hydroxylated bixbyite In2O3(111) surface with 3.4 bridging OH groups per nm², Cl atom (bonded to In of the surface; accepting an H bond from O) of reacted HCl (split into Cl (on In) and H (on O)), surface coverage 0.56 nm⁻²
functional: r2SCAN+rVV10
remark: other products may be lower
bond length Cl-In (to the surface): 2.67 Å
hydrogen-bond length from H to its acceptor (accepted from O): 2.14 Å
height above the adsorbate-free surface's top heavy atom: 0.6 Å

pristine In0.5Ga0.5As (110) facet, Cl atom (bonded to In of the surface) of reacted HCl (split into Cl (on In) and H (on As)), surface coverage 0.69 nm⁻²
functional: r2SCAN+rVV10
remark: the alloy is an ordered stand-in; other products may be lower
bond length Cl-In (to the surface): 2.42 Å
height above the adsorbate-free surface's top heavy atom: 1.3 Å